AM05 run on Ag₄Zn₅ (#139) finished: density of states within about 0.4 eV of the Fermi energy = 0.235 states/eV per atom
SevenNet-l3i5 (machine-learned potential) run on lanthanum aluminate (#15) finished: formation energy per atom = -3.24 eV atom⁻¹; vs measured: La2Al2O6 (R-3c): formation enthalpy = -3588 kJ/mol (298 K)
HISS run on Pd₃Cu₇ (#12), (100) surface plane, t_film = 19.3 Å (remark: doubtful: it includes the strain energy of another functional's geometry) finished: surface formation energy = 1.50 J/m²
PBEsol run on CaLaN4 (C2), Hf substituting for Ca, 1 in 4 finished: density of states within about 0.4 eV of the Fermi energy = 0.478 states/eV per atom
r2SCAN run on V₃C, (100) thin film, thickness ≈ 8 Å, Nb substituted for the outermost V finished: density of states within about 0.2 eV of the Fermi energy = 0.641 states/eV per atom
r2SCAN+SOC run on IrSn₂ (#225), (311) surface plane, t_film = 9.6 Å finished: vacuum work function = 4.68 eV
r2SCAN+rVV10 run on Ba₂VN₃ (#63), N-site S (6-fold site), sublattice concentration 1/18 (remark: doubtful: the moment doesn't fit the electron count, so bands are partly filled on this k-mesh) finished: total magnetic moment per cell = 0.833 Bohr magnetons, largest on-site spin moment = 0.195 Bohr magnetons
HSE06 run on PbBiO₂F (#11) finished: calculated smallest direct gap = 3.482 eV